DFT results

* zinc oxide, vacancy-Sn pair (V_Zn–Sn_Zn): r²SCAN binding energy (positive if they attract) (Sn_Zn(+2) + v_Zn(-1) → Sn_Zn–v_Zn(+1)) 1.57 eV, binding energy (positive if they attract) (Sn_Zn(+2) + v_Zn(-2) → Sn_Zn–v_Zn(0)) 2.17 eV